{"formula": "IrPTe", "sg": "P2_1/c", "xc": "r²SCAN", "average on-site IFC (Ir) [N/m]": 297, "average on-site IFC (P) [N/m]": 237, "average on-site IFC (Te) [N/m]": 217}
{"formula": "guanajuatite (bismuth triselenide)", "case": "electrons", "xc": "r²SCAN with spin–orbit coupling", "remark": "The undoped crystal's own electrons and holes change the coefficient by 10 μV/K or more up to 10¹⁹ per cm³ at 900 K, and the second set's often at heavier doping and lower temperature too. Those values hang on the gap, and on giving electrons and holes the same relaxation time. r2SCAN usually makes a gap too narrow. HSE06 gives these bands a gap of 0.99 eV", "thermoelectric power at 300 K and a carrier density of 1e+18 cm⁻³ [uV/K]": -492, "thermoelectric power at 300 K and a carrier density of 1e+19 cm⁻³ [uV/K]": -295, "thermoelectric power at 300 K and a carrier density of 1e+20 cm⁻³ [uV/K]": -116, "thermoelectric power at 300 K and a carrier density of 1e+21 cm⁻³ [uV/K]": -34}
{"formula": "CaNbSi2O7", "sg": "C2", "case": "at 600 K", "xc": "r²SCAN", "κL [W/(m·K)]": 2.4, "isotopically pure lattice thermal conductivity [W/(m·K)]": 2.4, "κ_lat (grain size 100 nm) [W/(m·K)]": 2.1, "lattice contribution to the thermal diffusivity [mm²/s]": 0.78, "constant-volume heat capacity [MJ/(m³ K)]": 3.01, "specific-heat-weighted anharmonic phonon linewidth in percent of frequency": 5.0}
{"formula": "CsNdTe2", "sg": "R-3m", "case": "electrons", "xc": "HSE06", "maximum power factor divided by relaxation time at 300 K [×10¹⁰ W/(m K² s)]": 12, "maximum power factor divided by relaxation time at 600 K [×10¹⁰ W/(m K² s)]": 33, "maximum power factor divided by relaxation time at 900 K [×10¹⁰ W/(m K² s)]": 58}
{"formula": "trilithium vanadate (Li3VO4)", "sg": "Pnma", "case": "at 600 K", "xc": "r²SCAN", "median mean free path of heat-carrying phonons [nm]": 22, "median velocity of the phonons responsible for heat conduction [km s⁻¹]": 3.4, "median phonon lifetime (heat-carrying modes) [ps]": 5.4}
{"formula": "rubidium potassium mercury arsenide RbKHg2As2", "sg": "P-3m1", "case": "at 300 K", "xc": "r²SCAN+rVV10", "median mean free path of heat-carrying phonons [nm]": 17, "median velocity of the phonons responsible for heat conduction [km s⁻¹]": 1.6, "median phonon lifetime (heat-carrying modes) [ps]": 8.4}
{"formula": "aluminum iridium oxide Al2IrO6", "sg": "P4_2/mnm", "xc": "r²SCAN", "magnetization M [μB per atom]": 0.0}
{"formula": "barium terbium zinc oxide BaTb2ZnO5", "sg": "Pnma", "xc": "r²SCAN", "remark": "without LO-TO splitting", "highest phonon wavenumber at q = 0 (without LO–TO splitting) [1/cm]": 601}
{"formula": "lithium dysprosium tetraphosphate (LiDyP4O12)", "sg": "C2/c", "xc": "r²SCAN", "frequency of the strongest IR mode [1/cm]": 1036, "absolute infrared intensity of the most intense band [km/mol]": 2828, "total IR intensity [km/mol]": 13299, "highest LO frequency of the IR-active modes [1/cm]": 1338}
{"formula": "tantalum vanadium oxide TaVO5", "sg": "P2_1/c", "case": "holes", "xc": "r²SCAN with spin–orbit coupling", "thermoelectric power at 900 K and a carrier density of 1e+18 cm⁻³ [uV/K]": 788, "thermoelectric power at 900 K and a carrier density of 1e+19 cm⁻³ [uV/K]": 590, "thermoelectric power at 900 K and a carrier density of 1e+20 cm⁻³ [uV/K]": 391, "thermoelectric power at 900 K and a carrier density of 1e+21 cm⁻³ [uV/K]": 192}
{"formula": "ekanite (Ca2ThSi8O20)", "xc": "r²SCAN", "root-mean-square displacement of calcium along the c axis at 298 K [Å]": 0.102, "Ca RMS displacement ⊥ c at 298 K [Å]": 0.092, "root-mean-square displacement of thorium along the c axis at 298 K [Å]": 0.073, "Th RMS displacement ⊥ c at 298 K [Å]": 0.058, "root-mean-square displacement of silicon along the c axis at 298 K [Å]": 0.075, "Si RMS displacement ⊥ c at 298 K [Å]": 0.072}
{"formula": "KNa2BN2", "sg": "I4/mmm", "xc": "r²SCAN", "electron–LO-phonon coupling constant αe": 2.87, "electron polaron binding energy [meV]": 113, "polaron mass for electrons [m_0]": 0.80, "hole Fröhlich coupling constant": 7.19, "average LO phonon energy [meV]": 38}
{"formula": "scandium telluride Sc2Te", "sg": "Pnma", "case": "at 300 K", "xc": "r²SCAN", "remark": "metallic, and in good metals electrons carry most of the heat; the lattice part leaves out scattering by electrons, so may be too high", "κph ∥ a [W/(m·K)]": 1.5, "κL along b [W/(m·K)]": 2.8, "phonon thermal conductivity parallel to c [W/(m·K)]": 2.2}
{"formula": "intermetallic LaAu2", "sg": "P6/mmm", "xc": "r²SCAN", "unscreened plasma frequency [eV]": 5.0, "RMS Fermi speed [×10⁶ m/s]": 0.58, "N(EF) for both spins [per eV per atom]": 0.70, "dimensionless electron–phonon coupling (EPC) strength λ": 0.65, "electron-phonon coupling parameter for transport": 0.69, "energy below which phonons contribute 50% of the transport coupling constant λtr [meV]": 5.6}
{"formula": "potassium hydrogen phosphoramidate (KPO3NH3)", "sg": "P2_1/c", "case": "holes", "xc": "HSE06 with spin–orbit coupling", "remark": "The holes are so heavy that they may hop rather than move in bands, which the calculation assumes", "thermoelectric power at 600 K and a carrier density of 1e+18 cm⁻³ [uV/K]": 836, "thermoelectric power at 600 K and a carrier density of 1e+19 cm⁻³ [uV/K]": 638, "thermoelectric power at 600 K and a carrier density of 1e+20 cm⁻³ [uV/K]": 439, "thermoelectric power at 600 K and a carrier density of 1e+21 cm⁻³ [uV/K]": 238}
{"formula": "BaNd2ZnO5", "sg": "I4/mcm", "xc": "r²SCAN", "ion-clamped dielectric constant": 4.44, "ε0 − ε∞": 19.8, "optical index n": 2.11, "refractive index anisotropy (Δn)": 0.021, "below-gap reflectance": 0.127, "electronic polarizability [Å³ per formula unit]": 16.9}